First-principles data

Task: estimate the HSE06 on r2SCAN geometries result for an H atom (neighbours Zn at 1.59 Å (which has 3 O), In at 1.83 Å (5 O); nearest O at 2.53 and 2.58 Å) at interstitial H (charge -1; as H on metal; nearest metals Zn at 1.6 Å, In at 1.8 Å, Zn at 3.0 Å, Ga at 3.2 Å and In at 3.3 Å) in amorphous InGaZnO4 cooled from the melt at 270 K/ps (remark: such values missed their lab check, which had only other elements; a learned potential made the glass; usually not the lowest form at this charge; includes a lasting rearrangement of the glass).
Answer: C_Q(²H) 0.094 MHz and η (EFG) 0.15

Task: estimate the HSE06-D3(BJ)//r2SCAN+rVV10 with a CCSD(T) cluster correction result for the reaction O-SiH2I* + H → O-SiHI* + H2 (hydrogen abstraction by a radical; following O-H* + SiH2I2 → O-SiH2I* + HI; the grafted Si is bonded to one O of the surface) on α-cristobalite SiO2(101) with 4.9 single silanols per nm² (1.63 nm² cell) (remark: not checked against measurements; no saddle was found).
Answer: overall energy barrier including desorption (largest rise from any state to a subsequent one) 0.10 eV

Task: estimate the transition-state theory on r2SCAN+rVV10 with PBEsol's prefactor result for a lone Ru adatom at a B step of Ru(0001) whose edge carries Sn in every third site, the step having a triangular microfacet (remark: this method missed its lab check on barriers; the program warned about an electronic state; functionals disagree on its spin; the slab's magnetism may be an artefact; the added element's arrangement is assumed).
Answer: k_terrace per path for hopping (T = 25 °C) 44 s⁻¹, k_terrace per path for hopping (T = 100 °C) 6900 s⁻¹, k_terrace per path for hopping (T = 250 °C) 2.2e+06 s⁻¹ and k_terrace per path for hopping (T = 400 °C) 5.3e+07 s⁻¹

Task: estimate the PBE0-D3(BJ) result for the gas-phase reaction Hf(nBu)Cl3 → HfHCl3 + C4H8 (C4H8: 1-butene) (remark: not checked against measurements; the saddle lies below the separated products).
Answer: enthalpy of activation, ΔH‡, at T = 298 K for one step 114.6 kJ mol⁻¹ and molar entropy of activation for one step at 298 K and 1 bar -18 J/(mol K)

Task: estimate the RPBE on r2SCAN geometries result for dissolved Na in CuAl2 in I4/mcm (rich limits set by the pure elements or spontaneous vacancies, ignoring other compounds) (remark: the same calculation in r2SCAN missed its lab check; this route is in doubt).
Answer: equilibrium Ea for Al-vacancy-assisted diffusion from the ground-state site, Cu-rich 1.45 eV and activation energy for Al-vacancy-mediated diffusion at equilibrium under Al-rich conditions, referenced to the most stable site 1.68 eV

Q: What does optB86b-vdW on r2SCAN geometries give for a Cu substitutional on Sc (CuSc) in scandium trialuminide in Pm-3m, #221 (remark: not checked against measurements)?
A: The defect formation energy of dissolved Cu, chemical potentials fixed by bulk Cu and bulk Sc is 2.59 eV.

Task: estimate the RPBE result for bcc Mo Σ9(114)[1-10] STGB (interstitial O at the boundary) (1 O atom per 0.21 nm² of GB, loaded normal to the GB at 0 K, lateral dimensions fixed, 36-site bicrystal, minimum width 4.5 Å, GB spacing 14 Å, strain relative to the clean bicrystal length, tension positive) (remark: not fully relaxed).
Answer: tensile stress at 14.25% strain 13.3 GPa and tensile stress at 15% strain 12.5 GPa

Task: estimate the DFT-HSE06 result for substitutional Zn (ZnSi) in diamond cubic elemental silicon in Fd-3m, #227 (charge -1, spin 1/2, about Cs symmetry, nucleus: Si with 4 Si at 2.35 to 2.36 Å, 3.8 Å from the atom with the most spin).
Answer: integrated spin magnetization in the atom's Voronoi volume 0.030 electrons, s-orbital spin population in the atom's PAW sphere 0.002 electrons, p-projected spin magnetization within the atom's PAW sphere 0.013 electrons and d-projected spin magnetization within the atom's PAW sphere 0.001 electrons

Task: estimate the PBE0-D3(BJ)/SMD//B3LYP-D4 result for the SiHF(SiH3)2 + H2O reaction yielding SiHF(OH)(SiH3) + SiH4 in water (1 M undissociated species in pure water, implicit solvent only) (remark: checked against only a few measurements).
Answer: Gibbs free energy change for the reaction at 25 °C -91.4 kJ mol⁻¹

Task: estimate the HSE06 on r2SCAN+rVV10 geometries result for a free-standing (010) slab of polar orthorhombic (Pca21) ZrO2 with 6 cation layers (polar axis: c, supercell: 1x2, adsorbates: none) (remark: this method missed its lab check; the k-mesh can miss a band edge).
Answer: ionisation energy from the bulk band edge (face with the higher vacuum level) 9.15 eV and bulk-based ionization potential (IP) of the surface with lower E_vac 8.40 eV

Task: estimate the ωB97M-V//ωB97X-D3(BJ) result for the gas-phase dissociation PO(OMe)⁻ → PO + OCH3⁻ (remark: not checked against measurements).
Answer: dissociation energy at 0 K 3.05 eV

Q: What does HSE06 ΔSCF on r2SCAN+rVV10 geometries give for a P atom (bonded to 3 H, and to Al of the surface) of intact adsorbed PH3 on bare AlN(10-10) (coverage 1.08 per nm²) (remark: its lab check passed, but had no case like this)?
A: The EB(P 2p3/2) (adsorbate-free surface E_vac = 0, calibrated to one experimental line) is 136.78 eV.

Q: What does r2SCAN+rVV10 give for a shorted capacitor of tetragonal (P4mm) BaTiO3 (001) between Ir-ended IrAl(001) electrodes (17 cation planes thick, ending in BaO, CsCl-type IrAl strained to fit the film, abrupt single-domain model, at the interface that the polarization points away from) (remark: not checked against measurements; the electrode is strained by up to 6.2%)?
A: The areal density of contacts between oxygen in the film and iridium in the electrode is 6.4 per nm², the minimum distance between O in the film and Ir in the electrode is 2.06 angstrom, the mean interfacial bond length between film O and electrode Ir is 2.06 angstrom, the areal density of contacts between barium in the film and iridium in the electrode is 31.8 per nm², the minimum distance between Ba in the film and Ir in the electrode is 2.80 angstrom and the mean interfacial bond length between film Ba and electrode Ir is 3.61 angstrom.

Task: estimate the DFT (LDA) result for TiO2 with a rutile-type crystal structure ((101) film at +0.5% biaxial strain, space group P21/c, the ideal rutile cell's axes) (remark: the same calculation in r2SCAN+rVV10 missed its lab check; r2SCAN+rVV10 missed a lab check of how strain shifts anatase's soft mode; undoped rutile TiO2 comes out much too soft).
Answer: ω_soft (E ∥ a) 106 cm^-1, frequency of the b-polarised soft phonon 118 cm^-1, soft-mode frequency along the c axis 106 cm^-1, soft-mode share of the a-axis lattice permittivity 0.28, relative contribution of the soft mode to the lattice dielectric constant along b 0.95 and soft-mode fraction of the ionic dielectric constant along c 0.83

Task: estimate the r2SCAN+rVV10 result for wurtzite AlN with 16.7% Ca and 16.7% Ti on the cation sublattice (film orientation (0001), -1% biaxial strain, Al32Ca8Ti8N48 simulation cell, one quasi-random structure).
Answer: mean net Bader charge of Al 2.49 e, mean net Bader charge of Ca 1.43 e, mean net Bader charge of Ti 2.02 e and mean net Bader charge of N -2.23 e

Q: What does r2SCAN with half a core hole give for an O atom (neighbours Ga at 1.83 Å (which has 4 O), Ga at 1.92 Å (5 O), Ga at 1.99 Å (3 O); 3.23 Å from the defect) at an O vacancy (charge 0; the missing O was bonded to 3 Ga; nearest metals Ga at 1.6 Å, Ga at 1.6 Å, Ga at 3.0 Å, Ga at 3.1 Å and Ga at 3.8 Å) in non-crystalline Ga2O3 (broadened by 1 eV, energy scale aligned to the experimental peak of ZnO) (remark: such values missed their lab check; a learned potential made the glass)?
A: The O K-edge absorption onset at a cross section of 0.25 Mb is 532.73 eV, the normalized first moment of the O K-edge XAS spectrum over 528–548 eV is 538.81 eV, the X-ray absorption peak energy Ep (O K edge, 1st of 2 peaks) is 536.2 eV and the O K-edge NEXAFS peak energy (2nd peak out of 2) is 542.3 eV.

Task: estimate the PBEsol on r2SCAN geometries result for an Rh atom dissolved interstitially in amorphous TiN (largest interstitial voids as initial sites, relaxed, arithmetic mean over sites) (remark: not checked against measurements; a learned potential made the glass).
Answer: solution energy relative to bulk Rh 0.37 eV

Task: estimate the rev-vdW-DF2 result for *CH3CH2CH2CH3 → *CH3CH2CH2CH2 + *H on the Al/Ir-terminated IrAl(110) facet (remark: this method missed its lab check).
Answer: activation energy (Ea) relative to the adsorbed reactant state 0.63 eV and TS energy vs. gas-phase reactant 0.20 eV

Task: estimate the optB88-vdW//r2SCAN+rVV10 result for the reaction Ru(tmm)(CO)3 → Ru(tmm)(CO)2* + CO* (Ru(tmm)(CO)3 = tricarbonyl(trimethylenemethane)ruthenium) at a full inhibitor layer of pyridine (bound by pyridine → C5H4N* + ½ H2; 4.5 per nm²) on clean TiN (100) facet (supercell area of 1.78 nm²) (remark: not checked against measurements).
Answer: energy of the adsorbed products relative to the separated reactants 0.84 eV

Q: What does vdW-DF2 give for HfCl4 adsorbed on bare RuAl(110) (coverage 1.00 per nm², intact) (remark: at best metastable, as a reacted form is lower in r2SCAN+rVV10)?
A: The shortest Hf(adsorbate)-Al(surface) bond length is 2.67 angstrom.

Task: estimate the DFT-PBEsol result for NaCl-type AlN with 4.17% Ca and 4.17% Zr substitution on the cation sublattice (fully relaxed, single Al44Ca2Zr2N48 SQS) (remark: not checked against measurements).
Answer: a-axis lattice parameter 4.116 angstrom

Task: estimate the ωB97M(2)//PBE0-D3(BJ) result for the gas-phase reaction SnMe3(tBu) → SnHMe3 + Me2C=CH2 (remark: not checked against measurements).
Answer: enthalpy of activation, ΔH‡, at T = 298 K for one step 338.6 kJ mol⁻¹

Q: What does DFT-r2SCAN give for an O atom (bonded to 2 In and 2 Zn; to 2 In and 1 Zn without the defect; 3.08 Å from the defect) at interstitial H (charge +1; as a hydroxyl; nearest metals Zn at 2.5 Å, In at 2.5 Å, Zn at 2.8 Å, In at 2.8 Å and Zn at 2.8 Å) in amorphous oxide with a metal composition of In:Ga:Zn = 1:3:6 (remark: not checked against measurements; a learned potential made the glass; without the cell's charged background, about 0.2 eV higher per unit of positive charge; with the core hole its sign may differ)?
A: The initial-state chemical shift of the O 1s binding energy from its mean in the defect-free film is -0.21 eV and the ΔEB(O 1s, initial state) with respect to the same site in the defect-free cell is 0.16 eV.

Task: estimate the transition-state theory on optB88-vdW//r2SCAN+rVV10 result for the reaction OH* + aniline → NHPh* + H2O on Si0.5Ge0.5(100), with OH on each dimer's Si and H on its Ge, on alternate sides of the row (1.22 nm² cell, gas at 10 Pa) (remark: r2SCAN+rVV10 missed its lab check on sticking probabilities; one random arrangement of the alloy; with estimated vibrations).
Answer: log10 of net reaction events per site per second at 150 °C, disregarding competing reactions -9.8, log10 of net reaction events per site per second at 250 °C, disregarding competing reactions -8.2, log10 of net reaction events per site per second at 350 °C, disregarding competing reactions -7.1 and log10 of net reaction events per site per second at 450 °C, disregarding competing reactions -6.3